Computed values

crystal; space group; case; method; result
MoP; P-6m2; -; PBEsol+DMFT; "largest long-lived d-shell local moment in the paramagnetic state 0.049 μB; largest instantaneous d-electron local moment 1.715 μB; quasiparticle mass renormalization 1.091"
KRbRuS2Cl4; I-4m2, no. 119; -; PBEsol+DMFT; "largest long-lived d-shell local moment in the paramagnetic state 0.000 μB; largest instantaneous d-electron local moment 1.479 μB"
RhPtNiAl3; P3m1, no. 156; -; PBEsol+DMFT; "largest long-lived d-shell local moment in the paramagnetic state 0.109 μB; largest instantaneous d-electron local moment 1.094 μB; quasiparticle mass renormalization 1.159"
In2Ti2O7; C2/m, no. 12; (001) in-plane biaxial strain of -2%; PBEsol+DMFT; "largest long-lived d-shell local moment in the paramagnetic state 0.000 μB; largest instantaneous d-electron local moment 1.197 μB"
Rb2MnGeS4; I-42m, no. 121; -; PBEsol+DMFT; "largest long-lived d-shell local moment in the paramagnetic state 4.804 μB; largest instantaneous d-electron local moment 4.824 μB"
Sc2TiPtN; P4/mmm, no. 123; -; PBEsol+DMFT; "largest long-lived d-shell local moment in the paramagnetic state 0.261 μB; largest instantaneous d-electron local moment 1.546 μB; quasiparticle mass renormalization 1.151"
TiCo2Pt; P4/mmm, no. 123; (001) in-plane biaxial strain of -1.5%; PBEsol+DMFT; "largest long-lived d-shell local moment in the paramagnetic state 0.442 μB; largest instantaneous d-electron local moment 1.594 μB; quasiparticle mass renormalization 1.744"
NbAu4; I4/m, no. 87; [001] axis strained by -2.4%, remaining dimensions unchanged; PBEsol+DMFT; "largest long-lived d-shell local moment in the paramagnetic state 0.501 μB; largest instantaneous d-electron local moment 1.847 μB; quasiparticle mass renormalization 1.273"
Co2Ge2STe3; R3m, no. 160; in the Sn2Ge2STe3 lattice; PBEsol+DMFT; "largest long-lived d-shell local moment in the paramagnetic state 1.184 μB; largest instantaneous d-electron local moment 1.634 μB"
MoTa2W3; Cmm2; -; PBEsol+DMFT; "largest long-lived d-shell local moment in the paramagnetic state 0.000 μB; largest instantaneous d-electron local moment 1.737 μB; quasiparticle mass renormalization 1.017"
SrMo2Ge2C; P4/mmm; -; PBEsol+DMFT; "largest long-lived d-shell local moment in the paramagnetic state 0.222 μB; largest instantaneous d-electron local moment 1.741 μB; quasiparticle mass renormalization 1.179"
HfRuCoAl; F-43m, no. 216; -; PBEsol+DMFT; "largest long-lived d-shell local moment in the paramagnetic state 0.034 μB; largest instantaneous d-electron local moment 1.400 μB; quasiparticle mass renormalization 1.230"
ScMnAsO; P4/nmm, no. 129; (001) in-plane biaxial strain of +0.5%; PBEsol+DMFT; "largest long-lived d-shell local moment in the paramagnetic state 3.214 μB; largest instantaneous d-electron local moment 3.454 μB"
YCo; Cmcm, no. 63; in the YGe lattice; PBEsol+DMFT; "largest long-lived d-shell local moment in the paramagnetic state 0.361 μB; largest instantaneous d-electron local moment 1.504 μB; quasiparticle mass renormalization 1.516"
ZrV3B8; P6/mmm; -; PBEsol+DMFT; "largest long-lived d-shell local moment in the paramagnetic state 0.141 μB; largest instantaneous d-electron local moment 1.766 μB; quasiparticle mass renormalization 1.170"
HfTi2; P6/mmm, no. 191; -; PBEsol+DMFT; "largest long-lived d-shell local moment in the paramagnetic state 0.124 μB; largest instantaneous d-electron local moment 1.671 μB; quasiparticle mass renormalization 1.189"
Fe5Ge; C2/m, no. 12; -; PBEsol+DMFT; "largest long-lived d-shell local moment in the paramagnetic state 2.262 μB; largest instantaneous d-electron local moment 2.565 μB"
Hf2Nb2Al3; P6/mmm, no. 191; in the Hf2Zr2Al3 lattice; PBEsol+DMFT; "largest long-lived d-shell local moment in the paramagnetic state 0.202 μB; largest instantaneous d-electron local moment 1.780 μB; quasiparticle mass renormalization 1.108"
TaMoN; P4/nmm, no. 129; -; PBEsol+DMFT; "largest long-lived d-shell local moment in the paramagnetic state 0.057 μB; largest instantaneous d-electron local moment 1.709 μB; quasiparticle mass renormalization 1.051"
CaCo2B2N; I4/mmm, no. 139; -; PBEsol+DMFT; "largest long-lived d-shell local moment in the paramagnetic state 0.289 μB; largest instantaneous d-electron local moment 1.425 μB; quasiparticle mass renormalization 1.547"
LuCo4Ga; F-43m, no. 216; -; PBEsol+DMFT; "largest long-lived d-shell local moment in the paramagnetic state 0.601 μB; largest instantaneous d-electron local moment 1.536 μB; quasiparticle mass renormalization 1.991"
RuCoAl; Cmcm; -; PBEsol+DMFT; "largest long-lived d-shell local moment in the paramagnetic state 1.131 μB; largest instantaneous d-electron local moment 1.718 μB; quasiparticle mass renormalization 2.552"
BaMnSO; P21/m, no. 11; (010) in-plane biaxial strain of +2%; PBEsol+DMFT; "largest long-lived d-shell local moment in the paramagnetic state 4.749 μB; largest instantaneous d-electron local moment 4.776 μB"
TiTaC; P21/m, no. 11; -; PBEsol+DMFT; "largest long-lived d-shell local moment in the paramagnetic state 0.129 μB; largest instantaneous d-electron local moment 1.546 μB; quasiparticle mass renormalization 1.085"